Computed values

Compound  Symmetry  Case  Functional  Average volume per atom [Å3/atom]
Zn4SSe3  I-42m  +1% uniaxial strain along [001]  r2SCAN  22.0